Simulation summary

crystal	space group	case	functional	calculated band gap Eg [eV]
SrBr2	Fm-3m	on the lattice of SrCl2	r2SCAN	4.74